DFT results

compound & symmetry & case & functional & remark & result \\
\hline
Al substituting for Co at the coincidence interface of Si-terminated CoSi2(111) with Ru(0001) & - & solute coverage 1 atom per 0.86 nm², 7:13 coincidence cell, 5.2° rotation, Ru strained 2% and 2% & r2SCAN meta-GGA & not checked against measurements; an idealized interface, with no sites tried inside the Ru; the conductor would break within itself first & free-surface segregation energy from a substitutional site in bulk CoSi2 (negative if bound) (solute on the Ru fracture surface) -1.44 eV \\
methyl-functionalized amorphous SiO$_{2}$ (model of SiOCH) with 2.8 Si-CH$_{3}$/nm² and 1.4 OH/nm² & - & reaction tBuCOOH → C5H10O2(CH3)* (in which the surface's Si-C bond parts, with what it took from the surface in brackets; tBuCOOH = pivalic acid), supercell area 1.45 nm², p$_{gas}$ = 10 Pa & transition-state theory on ωB97M-V//r2SCAN+rVV10 & r2SCAN+rVV10 missed its lab check on sticking probabilities; one patch of a glass that a learned potential made; the slab may have a lower form; with estimated vibrations & log10(k/s⁻¹) from the adsorbed state at 250 °C -20.1 \\
fluorinated bixbyite In2O3(111), with 3.4 bridging F per nm², after replacing 2.3 O per nm² by 2 F each & - & removal of one surface atom as InF3(g), 1.78 nm² cell & rev-vdW-DF2//r2SCAN+rVV10 & not checked against measurements; a rebuilt layer, which a real surface needn't reach; an upper bound & removal energy of the most easily removed site found, with surface species providing any ligands 4.85 eV \\
wurtzite GaN & P6$_{3}$mc & V$_{\mathrm{N}}$-V$_{\mathrm{Ga}}$ pair, q = 0 & r2SCAN meta-GGA & such values missed their lab check, which had only other elements & gallium 2p initial-state core-level shift (CLS) in binding energy with respect to the pristine crystal, for the one atom with the lower value among 2 inequivalent types 2.8 Å from the center of the defect 1.09 eV; average initial-state Ga 2p core-level shift (CLS, binding-energy scale) from pristine bulk for 2 atoms in the shell 2.8 Å from the defect center, higher in value of the shell's 2 environments 1.17 eV; Ga 2p initial-state CLS (binding-energy scale, perfect-crystal reference) of one atom at a distance of 3.0 Å from the defect centre -0.30 eV; initial-state Ga 2p core-level binding-energy shift relative to the perfect crystal, averaged over 4 atoms 3.3 Å from the defect center -0.49 eV; initial-state Ga 2p core-level binding-energy shift relative to the perfect crystal, averaged over 2 atoms 3.7 Å from the defect center -0.59 eV; Ga 2p initial-state CLS (binding-energy scale, perfect-crystal reference) of one atom at a distance of 3.9 Å from the defect centre -0.62 eV \\
a-InGaZnO$_{4}$ model prepared by cooling at 270 K/ps & - & O atom (bonded to 1 In, 1 Ga and 1 Zn; 3.62 Å from the defect) at an O vacancy holding two H (charge 0; as two H on metals; the missing O was bonded to 3 Zn; nearest metals Zn at 1.6 Å, Zn at 2.1 Å, Zn at 2.3 Å, Zn at 3.1 Å and In at 3.7 Å) & r2SCAN meta-GGA & not checked against measurements; a learned potential made the glass; with the core hole its sign may differ & initial-state contribution to the O 1s binding energy shift from the average over O atoms in the defect-free film 0.41 eV; O 1s binding energy shift without final-state effects, relative to the same atom in the absence of the defect -0.10 eV \\
surface reaction BH$_{2}$N(C(CH$_{3}$)(NCH$_{3}$))(CH$_{3}$)(ads) → Me-amd(ads) + BH$_{2}$(ads) on Ru(10$\bar{1}$1) & - & Me-amd: N,N'-dimethylacetamidinate & harmonic transition-state theory on RPBE//rev-vdW-DF2 & - & log₁₀ of the forward rate constant k$_{f}$ (s⁻¹) at 200 °C 2.4; log₁₀ of the forward rate constant k$_{f}$ (s⁻¹) at 300 °C 4.4; log₁₀ of the forward rate constant k$_{f}$ (s⁻¹) at 400 °C 5.8; log10 of the reverse rate coefficient in s⁻¹ per surface site at 300 °C, for unit coverages of the reacting species 2.6; log10 of the reaction probability per gas-surface collision at 300 °C -1.5 \\
NiSi$_{2}$ & Fm$\bar{3}$m & self-supporting film (orientation (111), thickness 0.62 nm), 6 atomic layers thick, terminated on each side by Si 0.78 Å above the next Ni plane before relaxation, ordered top-side Cl adsorption at 8×10¹⁴ atoms/cm², [1$\bar{2}$1] transport at 300 K & r2SCAN meta-GGA & not checked against measurements; for the clean film: a slightly lower magnetic state may exist & ballistic conductance normalized to the clean-film value in the same crystallographic direction 1.12 \\
W & Im$\bar{3}$m & self-supporting film (orientation (100), thickness 0.63 nm), number of atomic layers N = 4 & r2SCAN meta-GGA & magnetic here, unlike the bulk, perhaps spuriously; functionals differ widely on its moments & largest local magnetic moment on any atom 0.34 Bohr magnetons; min. on-site moment μ$_{min}$ (negative if antiparallel to μ$_{max}$) -0.04 Bohr magnetons; signed sum of atomic magnetic moments in the 4-atom cell 0.60 Bohr magnetons \\
the gas-phase dissociative ionization e⁻ + GaCl3(AsH3) → GaCl2(AsH3) + Cl⁺ + 2 e⁻ & - & - & ωB97M-V//ωB97X-D3(BJ) & not checked against measurements & minimum energy thermochemically required for the reaction at 0 K 17.29 eV \\
otherwise H-saturated Si(001)(2×1) & - & reaction Si3H8(g) → Si2H5* + SiH3* (dissociative adsorption; Si2H5 goes to the Ge atom and SiH3 to the Si atom) at the two atoms of one dimer (bare Si and bare Ge), 2.36 nm² supercell & r2SCAN+rVV10 & - & r(Si-Ge), bond formed, in the product geometry 2.39 Å; d(Si-Si) of the new bond, product 2.34 Å \\
gaseous AgCl(PMe3) & - & - & PBE0-D3(BJ) & - & d_Ag-Cl (central atom-ligand bond) 2.289 Å; d_Ag-P (central atom-ligand bond) 2.322 Å; IAO partial charge of the central Ag atom 0.44 e; net Bader charge on the Ag center 0.31 e \\
Si(100)-(2×1) with two H per dimer, one on each dimer atom & - & MoOF4 adsorbed, surface cell area 1.18 nm² & transition-state theory on rev-vdW-DF2//r2SCAN+rVV10 & not checked against measurements; an electron probably moves on adsorption & log10 of the molecular desorption rate constant in s⁻¹ at 150 °C 12.7 \\
HCl adsorbed on (112)-oriented, Si-terminated tetragonal MoSi$_{2}$ after prior adsorption of 9.7 F atoms/nm² & - & supercell area of 1.24 nm² & r2SCAN+rVV10//rev-vdW-DF2 & the same calculation in rev-vdW-DF2 missed its lab check on clean surfaces; the surface itself rearranges; may include a further rebuilding of the surface & adsorption energy, with more negative values meaning stronger binding -0.34 eV; adsorption energy relative to that on the clean surface (positive = destabilized) -0.05 eV \\
a-Si$_{3}$N$_{4}$ (4.3 NH$_{2}$/nm², 4.3 NH/nm²) after the reaction N-H* + WCl$_{5}$ → N-WCl$_{4}$* + HCl & - & H2 adsorbed, surface cell area 1.16 nm² & ωB97M-V//r2SCAN+rVV10 & not checked against measurements; one patch of a glass that a learned potential made; the slab has a lower form & adsorption energy of the intact molecule, negative when bound -0.09 eV \\
Br atom elimination from CH$_{2}$Br upon gas-phase electron capture to leave the CH$_{2}$⁻ anion & - & - & B2GP-PLYP-D3(BJ)//ωB97X-D3(BJ) & not checked against measurements & minimum energy thermochemically required for the reaction at 0 K 2.77 eV \\
the reaction Ta(CH3)2* + H* → Ta(CH3)* + CH4* on Si-terminated TaSi2(10-12) & - & - & rev-vdW-DF2 & this method missed its lab check & activation energy relative to the separately adsorbed reactants 0.78 eV \\
Mo(PhMe)2 adsorbed on Mo(110) & - & - & rev-vdW-DF2 & - & ΔZPVE on adsorption -0.15 eV; net adsorbate charge (Bader partitioning of the electron density) -0.60 e; adsorbate-induced work function change, one adsorbate per 1.75 nm² -1.06 eV; largest harmonic frequency of the adsorbed species 3095 cm-1 \\
bare copper(111) & - & reaction Hf(MeCp)2Me(OMe) → Hf(MeCp)2(OMe)* + Me* (Hf(MeCp)2Me(OMe) = methoxo(methyl)bis(methylcyclopentadienyl)hafnium), supercell area 1.48 nm², p$_{gas}$ = 10 Pa & transition-state theory on optB88-vdW//r2SCAN+rVV10 & r2SCAN+rVV10 missed its lab check on sticking probabilities; from a constrained structure, not a true saddle; with estimated vibrations & Arrhenius parameter E$_{a}$ for the rate constant from the adsorbed state at 250 °C 0.59 eV; log10(k/s⁻¹) from the adsorbed state at 250 °C 5.2; log10(k_−1/s⁻¹) for the reverse step at 250 °C 9.2; log10(r$_{fwd}$ / s⁻¹) per site at 250 °C, reverse reaction neglected 1.0 \\
CoSi & P2$_{1}$3 & suspended 0.75 nm diameter [111]-oriented nanowire, 32 atoms/cell, cell formula Co$_{16}$Si$_{16}$, 300 K, I ∥ wire axis & RPBE on rescaled r2SCAN geometries & not checked against measurements; partly reconstructed from the ideal cut; a lower magnetic state may have been missed & ballistic conductance 1.58 G₀; area-specific ballistic conductance G$_{bal}$/A 0.268 ×10¹⁵ S/m²; per-area ballistic conductance ratio (G/A)/(G/A)_bulk 3.47; electrical conductivity normalized to the bulk value for the same constant relaxation time 2.06; G↑/(G↑ + G↓) in the ballistic limit (↑ = majority spin) 47 % \\
threefold-coordinated N with a dangling bond (bonded to three Ga) near SiO$_{2}$/Al$_{0.25}$Ga$_{0.75}$N interfaces on polar Al$_{0.25}$Ga$_{0.75}$N faces & - & 1.0 Å into the Al0.25Ga0.75N from interface 2, the N face, (000-1), of Al0.25Ga0.75N against SiO2, total charge 0, reaction: N• + H2 → N-H + H & HSE06 + transition-state theory with a kT/h prefactor & one path at one site in one model; not checked against measurements & log₁₀ of the forward reaction rate (s⁻¹) including zero-point energy at 125 °C 9.2; log₁₀ of the forward reaction rate (s⁻¹) including zero-point energy at 400 °C 10.9; log10(k$_{reverse}$ [s⁻¹]) at 125 °C, incl. ZPE 1.3; log10(k$_{reverse}$ [s⁻¹]) at 400 °C, incl. ZPE 6.3 \\
ScPdGe & P-62m & r2SCAN structure & HSE06 hybrid DFT & - & ⟨v$_{F}$⟩ 5.16 ×10⁵ m/s \\
amorphous HfO2 with 6.7 OH per nm² & - & reaction O-H* + Hf(OtBu)4 → O-Hf(OtBu)3* + tBuOH (Hf(OtBu)4 = tetrakis(tert-butoxo)hafnium) at a full inhibitor layer of butanethiol (bound by BuSH + OH* → C4H9S* + H2O; 3.3 per nm²), 1.19 nm² cell & r2SCAN+rVV10 & a surface atom is drawn up, over an unknown barrier; an unconfirmed saddle; one patch of a glass that a learned potential made & shorter of the two reacting H-O distances at the TS 1.21 Å; longer reacting H-O distance at the transition state 1.23 Å; shorter of the two reacting Hf-O distances at the TS 2.16 Å; longer reacting Hf-O distance at the transition state 2.35 Å \\
Hf substituting for Zr at the 180° domain wall on (110) in ferroelectric orthorhombic (Pca2_1) Hf$_{0.5}$Zr$_{0.5}$O$_{2}$ & - & with the tetragonal pattern reversed and the polar layers in register, cations ordered in planes that alternate along c, charge 0, defect at (0, 0.5, 0.5) of the non-polar parent's cell, one defect per 74 Å² of wall & PBEsol on r2SCAN+rVV10 geometries & not checked against measurements & binding energy between defect and domain wall, E$_{b}$ > 0 for attraction 0.005 eV; abs(ΔE) between the two domains 0.000 eV \\
amorphous oxide of Ga and Zn in the atomic ratio 1:1 & - & 12 O atoms (those within 4 Å of the defect) at an O vacancy (charge 0; the missing O was bonded to 1 Ga and 3 Zn; nearest metals Ga at 1.6 Å, Zn at 1.8 Å, Zn at 2.5 Å, Zn at 2.7 Å and Ga at 3.6 Å) & r2SCAN meta-GGA & not checked against measurements; a learned potential made the glass & average initial-state O 1s core-level binding energy shift relative to the same atoms in the defect-free structure 0.01 eV \\
gas-phase reaction YI3 → YI2 + I & - & - & a collision-limit estimate on r2SCAN-D4//PBE0-D3(BJ) & not checked against measurements & upper bound on log10(k∞/s⁻¹) at 200 °C -24.2; upper bound on log10(k∞/s⁻¹) at 300 °C -17.0; upper bound on log10(k∞/s⁻¹) at 400 °C -11.9 \\
IrF$_{6}$/SiH$_{4}$ thermal ALD process for Ir on Ir(111) & - & doses: 10 Pa for 2 s then 100 Pa for 10 s, with 5 s purges & a mean-field microkinetic model on optB88-vdW//rev-vdW-DF2 (worse than guessing on published processes) & this model missed its lab check; some by-products' volatility is assumed; no growth of Ir; that may be false, as this functional puts deposition too far uphill & net growth per cycle of iridium at a deposition temperature of 200 °C 0.0085 atoms/nm²; net growth per cycle of iridium at a deposition temperature of 300 °C 0.082 atoms/nm² \\
4H-SiC & - & N$_{\mathrm{i}}$, μ$_{tot}$(q = 0) = 1 μB, μ$_{tot}$(q = -1) = 0 μB, q = -1 in a metastable atomic configuration & HSE06 hybrid DFT & - & mass-weighted lattice relaxation ΔQ between the 0 and -1 charge states 2.12 amu^½ Å; largest single-atom relaxation between charge states 0 and -1 0.38 Å \\
polar orthorhombic (Pca21) HfO2 with Sr on 9.38% of the cation sites and compensating vacancies on 4.69% of the O sites & - & stress-free, one quasi-random Hf29Sr3O61 cell, single domain, axis 1 the long one and 3 along the polarization as counted from fluorite & r2SCAN+rVV10 & not checked against measurements; the polar phase is strongly distorted & elastic stiffness constant C$_{11}$ 303 GPa; elastic stiffness constant C$_{22}$ 367 GPa; elastic stiffness constant C$_{33}$ 334 GPa; elastic stiffness constant C$_{23}$ 132 GPa; elastic stiffness constant C$_{13}$ 89 GPa; elastic stiffness constant C$_{12}$ 132 GPa \\
GaAs & F$\bar{4}$3m & Ge replacing As at the coherent twin interface with (111) twin plane, rotational twin, charge state -1 & HSE06 on r2SCAN geometries (VASP) & not checked against measurements; uncertain by about 0.005 eV from the potential step across the fault & dopant segregation energy at the site closest to the fault plane, taken from the side of the polar fault with the lower dopant energy, negative values meaning segregation is favored 0.012 eV; minimum segregation energy over sites near the planar fault, for the side of the polar fault on which the defect has the lower energy, negative if bound to the fault 0.001 eV \\
polar orthorhombic (Pca21) HfO$_{2}$ with Mg on 3.12% of the cation sites and compensating vacancies on 1.56% of the O sites & - & Hf$_{31}$MgO$_{63}$ SQS (one configuration), (111) film strained biaxially by +2%, collective polarization reversal, anions crossing the cation planes, Pbcm-mediated & r2SCAN+rVV10 & - & mean distance moved by the anions relative to the cations 0.747 Å; Z* of an anion averaged over its travel -2.02 e \\